DFT results

At the RPBE on r²SCAN geometries level, cadmium diffusion by exchange with a vacancy in Ti5Si3 in P63/mcm, no. 193 (substituting for Ti, as a complex with a vacant Ti site) (remark: not checked against measurements) shows a solute–vacancy binding energy (positive = attractive) of 0.25 eV.
According to PBEsol on r²SCAN geometries, gold diffusion by exchange with a vacancy in Al3Ni2 in P-3m1, no. 164 (substituting for Ni, as a complex with a vacant Ni site) (remark: not checked against measurements) has a solute–vacancy binding energy (positive = attractive) of 0.13 eV.
According to PBEsol on r²SCAN geometries, chromium diffusion by exchange with a vacancy in Ti2N in P42/mnm, no. 136 (substituting for Ti, as a complex with a vacant Ti site) (remark: not checked against measurements) has a solute–vacancy binding energy (positive = attractive) of 0.26 eV.
At the optB86b-vdW on r²SCAN geometries level, nickel diffusion by exchange with a vacancy in NbN in P-6m2, no. 187 (substituting for N, as a complex with a vacant N site) (remark: not checked against measurements) shows a solute–vacancy binding energy (positive = attractive) of 0.74 eV.
According to RPBE on r²SCAN geometries, bismuth diffusion by exchange with a vacancy in VN in P-6m2, no. 187 (substituting for N, as a complex with a vacant N site) (remark: not checked against measurements; a structure wasn't relaxed in its final electronic state) has a solute–vacancy binding energy (positive = attractive) of 0.94 eV.
At the RPBE on r²SCAN geometries level, chromium diffusion by exchange with a vacancy in TiB2 in P6/mmm, no. 191 (substituting for Ti, as a complex with a vacant Ti site) (remark: not checked against measurements; may not be converged with the cell's size) shows a solute–vacancy binding energy (positive = attractive) of 0.43 eV.
According to optB86b-vdW on r²SCAN geometries, Sn migration by the vacancy mechanism in MoP in P-6m2 (on P's site, paired with a vacancy of P) (remark: not checked against measurements) has a solute–vacancy binding energy (positive = attractive) of 0.08 eV.
According to optB86b-vdW on r²SCAN geometries, potassium diffusion by exchange with a vacancy in NbB2 in P6/mmm, no. 191 (substituting for Nb, as a complex with a vacant Nb site) (remark: not checked against measurements) has a solute–vacancy binding energy (positive = attractive) of 0.01 eV.